Computed values

harmonic transition-state theory on r2SCAN+rVV10//rev-vdW-DF2 run on surface reaction TiF₄* + SiCl₃* ⟶ TiF₃* + SiCl₃F* on the Si-terminated C54-TiSi₂(111) slab (remark: the same calculation in rev-vdW-DF2 missed its lab check on barriers; a lower path, on which other bonds change too, may exist; further bonds break past the saddle) finished: common logarithm of the rate constant of the forward reaction in s⁻¹ per site, at 200 °C and unit coverages = -3.8, common logarithm of the rate constant of the forward reaction in s⁻¹ per site, at 300 °C and unit coverages = -1.3, common logarithm of the rate constant of the forward reaction in s⁻¹ per site, at 400 °C and unit coverages = 0.4, log10 of the reverse rate constant in s⁻¹ at 300 °C, per site at unit coverages = -0.9
harmonic transition-state theory on optB88-vdW//rev-vdW-DF2 run on decomposition of chemisorbed OH into hydrogen and oxygen adatoms on Rh(111) pre-covered with 11.9 oxygen atoms per nm², 1.01 nm² cell (remark: the same calculation in rev-vdW-DF2 missed its lab check on clean surfaces' barriers) finished: decadic logarithm of the forward rate coefficient in s⁻¹ at 200 °C = -1.9, decadic logarithm of the forward rate coefficient in s⁻¹ at 300 °C = 0.7, decadic logarithm of the forward rate coefficient in s⁻¹ at 400 °C = 2.6, log10 of the reverse rate constant in s⁻¹ at 300 °C, per site at unit coverages = 5.9
harmonic transition-state theory on optB88-vdW//rev-vdW-DF2 run on reaction CoO(iPr-amd)* → Co(iPr-amd)* + O* on Co(0001), iPr-amd: N,N'-diisopropylacetamidinate (remark: the same calculation in rev-vdW-DF2 missed its lab check on barriers; the saddle has no imaginary mode on a rigid slab; the barrier may be far too high, as the path may not begin at the reactant's lowest pose) finished: decadic logarithm of the forward rate coefficient in s⁻¹ at 200 °C = 3.0, decadic logarithm of the forward rate coefficient in s⁻¹ at 300 °C = 4.7, decadic logarithm of the forward rate coefficient in s⁻¹ at 400 °C = 5.9, log10 of the reverse rate constant in s⁻¹ at 300 °C, per site at unit coverages = 6.7
harmonic transition-state theory on RPBE//rev-vdW-DF2 run on splitting of adsorbed SiClF into adsorbed SiF and one chlorine adatom on the silicon-terminated (101̄1) plane of hexagonal MoSi₂ (remark: the surface itself rearranges) finished: decadic logarithm of the forward rate coefficient in s⁻¹ at 200 °C = 6.8, decadic logarithm of the forward rate coefficient in s⁻¹ at 300 °C = 7.8, decadic logarithm of the forward rate coefficient in s⁻¹ at 400 °C = 8.5, log10 of the reverse rate constant in s⁻¹ at 300 °C, per site at unit coverages = 6.3
harmonic transition-state theory on RPBE//rev-vdW-DF2 run on the reaction Mo((CH3)3CN)2(CH3)Cl* → Mo((CH3)3CN)2Cl* + CH3* on Mo(110) (remark: a ligand is bound by another atom than usual; further bonds break past the saddle) finished: decadic logarithm of the forward rate coefficient in s⁻¹ at 200 °C = 11.1, decadic logarithm of the forward rate coefficient in s⁻¹ at 300 °C = 11.4, decadic logarithm of the forward rate coefficient in s⁻¹ at 400 °C = 11.7
harmonic transition-state theory on optB88-vdW//rev-vdW-DF2 run on surface reaction SiH₄(ads) + F(ads) → SiH₃(ads) + HF(ads) on Si-terminated IrSi(011) (lattice parameters b < a < c) (remark: the same calculation in rev-vdW-DF2 missed its lab check on barriers) finished: common logarithm of the rate constant of the forward reaction in s⁻¹ per site, at 200 °C and unit coverages = -7.2, common logarithm of the rate constant of the forward reaction in s⁻¹ per site, at 300 °C and unit coverages = -3.9, common logarithm of the rate constant of the forward reaction in s⁻¹ per site, at 400 °C and unit coverages = -1.6, log10 of the reverse rate constant in s⁻¹ at 300 °C, per site at unit coverages = 0.2
harmonic transition-state theory on optB88-vdW//rev-vdW-DF2 run on the reaction AlH2Cl* → AlH2* + Cl* on Ir(111) (remark: the same calculation in rev-vdW-DF2 missed its lab check on barriers; a bond is so stretched that an adsorbate may be little more than its pieces; the barrier may be far too high, as the path may not begin at the reactant's lowest pose) finished: decadic logarithm of the forward rate coefficient in s⁻¹ at 200 °C = -1.0, decadic logarithm of the forward rate coefficient in s⁻¹ at 300 °C = 1.4, decadic logarithm of the forward rate coefficient in s⁻¹ at 400 °C = 3.0, log10 of the reverse rate constant in s⁻¹ at 300 °C, per site at unit coverages = 11.0
harmonic transition-state theory on optB88-vdW//rev-vdW-DF2 run on reaction Al(dmap)(CH3)2* → Al(CH3)2* + dmap* on Al/Ni-terminated NiAl(110), dmap: 1-dimethylamino-2-propoxide (remark: the same calculation in rev-vdW-DF2 missed its lab check on barriers; DFT didn't follow the whole path) finished: decadic logarithm of the forward rate coefficient in s⁻¹ at 200 °C = 0.2, decadic logarithm of the forward rate coefficient in s⁻¹ at 300 °C = 2.6, decadic logarithm of the forward rate coefficient in s⁻¹ at 400 °C = 4.4, log10 of the reverse rate constant in s⁻¹ at 300 °C, per site at unit coverages = 5.1, log₁₀ of the surface reaction probability per collision from the gas phase at 300 °C = -2.5
harmonic transition-state theory on r2SCAN+rVV10//rev-vdW-DF2 run on the reaction Al(CH3CH(CH2)CH3)3* + Co(tmeda)Cl2* → Al(CH3CH(CH2)CH3)3Cl* + Co(tmeda)Cl* on Al/Co-terminated CoAl(110), tmeda: tetramethylethylenediamine (remark: the same calculation in rev-vdW-DF2 missed its lab check on barriers; the energy of spin polarization is rev-vdW-DF2's; may be too high, as its change with spin is borrowed; only an estimate, as no saddle converged; the slab's lower magnetic state isn't used) finished: common logarithm of the rate constant of the forward reaction in s⁻¹ per site, at 200 °C and unit coverages = 9.9, common logarithm of the rate constant of the forward reaction in s⁻¹ per site, at 300 °C and unit coverages = 9.8, common logarithm of the rate constant of the forward reaction in s⁻¹ per site, at 400 °C and unit coverages = 9.7, log10 of the reverse rate constant in s⁻¹ at 300 °C, per site at unit coverages = 6.3
harmonic transition-state theory on r2SCAN+rVV10//rev-vdW-DF2 run on reaction RuCp2* → Ru(cyclo[CCHCHCHCH])(Cp)* + H* on Ru(10-11) (remark: the same calculation in rev-vdW-DF2 missed its lab check on barriers) finished: decadic logarithm of the forward rate coefficient in s⁻¹ at 200 °C = 10.5, decadic logarithm of the forward rate coefficient in s⁻¹ at 300 °C = 10.9, decadic logarithm of the forward rate coefficient in s⁻¹ at 400 °C = 11.2, log10 of the reverse rate constant in s⁻¹ at 300 °C, per site at unit coverages = -17.7, log₁₀ of the surface reaction probability per collision from the gas phase at 300 °C = 0.0
harmonic transition-state theory on r2SCAN+rVV10//rev-vdW-DF2 run on decomposition of adsorbed Al(CH₃CH(CH₂)CH₃)F to surface-bound Al(CH₃CH(CH₂)CH₃) and an adsorbed fluorine atom on the Al/Ir-terminated (110) surface of IrAl (remark: the same calculation in rev-vdW-DF2 missed its lab check on barriers) finished: decadic logarithm of the forward rate coefficient in s⁻¹ at 200 °C = 2.3, decadic logarithm of the forward rate coefficient in s⁻¹ at 300 °C = 4.2, decadic logarithm of the forward rate coefficient in s⁻¹ at 400 °C = 5.5, log10 of the reverse rate constant in s⁻¹ at 300 °C, per site at unit coverages = 11.6
harmonic transition-state theory on RPBE//rev-vdW-DF2 run on the reaction CNH2* → CNH* + H* on Si-terminated NiSi2(111) finished: decadic logarithm of the forward rate coefficient in s⁻¹ at 200 °C = 4.6, decadic logarithm of the forward rate coefficient in s⁻¹ at 300 °C = 6.0, decadic logarithm of the forward rate coefficient in s⁻¹ at 400 °C = 7.0, log10 of the reverse rate constant in s⁻¹ at 300 °C, per site at unit coverages = 4.9